## a-SiO2 with an OH site density of 4.1 sites/nm², reaction O-H* + Si2Cl6 → O-SiCl3* + SiHCl3, 10 Pa gas pressure, 1.45 nm² cell
transition-state theory on HSE06-D3(BJ)//r2SCAN+rVV10 results
remark: r2SCAN+rVV10 missed its lab check on sticking probabilities; a lower path may exist; one patch of a glass that a learned potential made; the slab has a lower form; with estimated vibrations
common logarithm of the forward reaction rate coefficient (per second, from the adsorbed state) at 250 °C: -5.0

## a-HfO2 with an OH site density of 6.7 sites/nm², reaction O-H* + HfI4 → O-HfI3* + HI at a full inhibitor layer of aniline (bound by aniline + OH* → C6H6N* + H2O; 4.2 per nm²), 10 Pa gas pressure, 1.19 nm² cell
transition-state theory on HSE06-D3(BJ)//r2SCAN+rVV10 results
remark: not checked against measurements; a higher saddle may lie on the way; one patch of a glass that a learned potential made; with estimated vibrations
common logarithm of the forward reaction rate coefficient (per second, from the adsorbed state) at 250 °C: -9.1

## bare W(110), reaction HfCp(NMe2)3 → Hf(C5H5)(NMe2)2* + NMe2* (HfCp(NMe2)3 = (cyclopentadienyl)tris(dimethylamido)hafnium) at a full inhibitor layer of butylamine (bound by BuNH2 → C4H10N* + ½ H2; 6.1 per nm²), 1.48 nm² cell, gas at 10 Pa
transition-state theory on optB88-vdW//r2SCAN+rVV10 results
remark: not checked against measurements; a surface atom is drawn up, over an unknown barrier; from a constrained structure, not a true saddle; with estimated vibrations
common logarithm of the forward reaction rate coefficient (per second, from the adsorbed state) at 250 °C: -94.2

## bare Mo(110), reaction [C5H14NSi]* + HfCl4 → Cl* + [C5H14NSi]HfCl3* at a full inhibitor layer of (dimethylamino)trimethylsilane (bound by SiMe3(NMe2) → SiC5H14N* + ½ H2; 2.0 per nm²), 1.54 nm² cell, gas at 10 Pa
transition-state theory on optB88-vdW//r2SCAN+rVV10 results
remark: not checked against measurements; with estimated vibrations
common logarithm of the forward reaction rate coefficient (per second, from the adsorbed state) at 250 °C: 2.6

## amorphous Al2O3 with 7.2 OH per nm², reaction [C11H19O2]* + MoO2Cl2 → Cl* + [C11H19O2]MoO2Cl* at a full inhibitor layer of 2,2,6,6-tetramethyl-3,5-heptanedione (enol) (bound by Hthd + OH* → C11H19O2* + H2O; 1.8 per nm²), less one molecule per cell,, 1.11 nm² cell, gas at 10 Pa
transition-state theory on optB88-vdW//r2SCAN+rVV10 results
remark: not checked against measurements; one patch of a glass that a learned potential made; the slab has a lower form; with estimated vibrations
common logarithm of the forward reaction rate coefficient (per second, from the adsorbed state) at 400 °C: 2.6

## bare Cu(111), reaction [C5H4N]* + HfCl4 → Cl* + [C5H4N]HfCl3* at a full inhibitor layer of pyridine (bound by pyridine → C5H4N* + ½ H2; 4.7 per nm²), less one molecule per cell,, 1.48 nm² cell, gas at 10 Pa
transition-state theory on optB88-vdW//r2SCAN+rVV10 results
remark: not checked against measurements; from a constrained structure, not a true saddle; with estimated vibrations
common logarithm of the forward reaction rate coefficient (per second, from the adsorbed state) at 250 °C: -1.9

## pristine Ru(0001), reaction Ru(tmm)(CO)3 → C7H5O3Ru* + H* (by C-H scission; Ru(tmm)(CO)3 = tricarbonyl(trimethylenemethane)ruthenium) at a full inhibitor layer of acetylacetone (enol) (bound by Hacac → C5H7O2* + ½ H2; 2.5 per nm²), 10 Pa gas pressure, 1.57 nm² cell
transition-state theory on optB88-vdW//r2SCAN+rVV10 results
remark: not checked against measurements; with estimated vibrations
common logarithm of the forward reaction rate coefficient (per second, from the adsorbed state) at 250 °C: -5.5

## a-Si3N4 with 4.3 NH2/nm² and 4.3 NH/nm², reaction N-H* + MoCl5 → N-MoCl4* + HCl at a full inhibitor layer of benzotriazole (bound by benzotriazole + NH2* → C6H4N3* + NH3; 3.4 per nm²), 10 Pa gas pressure, 1.16 nm² cell
transition-state theory on HSE06-D3(BJ)//r2SCAN+rVV10 results
remark: not checked against measurements; a higher saddle may lie on the way; an unconfirmed saddle; its edge-sharing tetrahedra may be unusually reactive; one patch of a glass that a learned potential made; the slab has a lower form; with estimated vibrations
common logarithm of the forward reaction rate coefficient (per second, from the adsorbed state) at 400 °C: -8.9

## a-Ta2O5 with an OH site density of 4.7 sites/nm², reaction O-H* + Hf(MeCp)2Me(OMe) → O-Hf(MeCp)2Me* + MeOH (Hf(MeCp)2Me(OMe) = methoxo(methyl)bis(methylcyclopentadienyl)hafnium), 10 Pa gas pressure, 1.27 nm² cell
transition-state theory on ωB97M-V//r2SCAN+rVV10 results
remark: r2SCAN+rVV10 missed its lab check on sticking probabilities; one patch of a glass that a learned potential made; the adsorbed molecule has a nearly broken bond; the slab has a lower form; with estimated vibrations
common logarithm of the forward reaction rate coefficient (per second, from the adsorbed state) at 250 °C: 5.8

## hydroxylated monoclinic ZrO2(-111), with 4.5 bridging OH per nm², carrying the product of O-H* + RuO4 → O-RuO3(OH)*, reaction RuO3(OH)* + H2 → RuHO3* + H2O, 1.33 nm² cell, gas at 10 Pa
transition-state theory on optB88-vdW//r2SCAN+rVV10 results
remark: not checked against measurements; with estimated vibrations
common logarithm of the forward reaction rate coefficient (per second, from the adsorbed state) at 250 °C: 1.0

## W native oxide, modeled as a-WO3 with 4.1 OH/nm², reaction Mo(C6H6)2 → C12H11Mo* + H* (by C-H scission), 10 Pa gas pressure, 1.46 nm² cell
transition-state theory on rev-vdW-DF2//r2SCAN+rVV10 results
remark: this method missed its lab check on sticking probabilities; a higher saddle may lie on the way; a lower path may exist; an electron probably moves on adsorption; may be too low, as electrons probably enter the slab's coarsely sampled conduction band; one patch of a glass that a learned potential made; the adsorbed molecule is an ion; the path was followed in a higher electronic state; with estimated vibrations
common logarithm of the forward reaction rate coefficient (per second, from the adsorbed state) at 250 °C: -2.8

## Si(100)-(2×1) with two H per dimer, one on each dimer atom, reaction Si-H* + SiH3Cl → Si-SiH2Cl* + H2, 10 Pa gas pressure, 1.18 nm² cell
transition-state theory on rev-vdW-DF2//r2SCAN+rVV10 results
remark: this method missed its lab check on sticking probabilities; with estimated vibrations
common logarithm of the forward reaction rate coefficient (per second, from the adsorbed state) at 250 °C: -5.7